Simulation summary

formula & space group & theory & calculated band gap [eV] \\
\hline
C₁₈H₂₄N₂O₄ & P1̄ & r2SCAN0 & 2.46 \\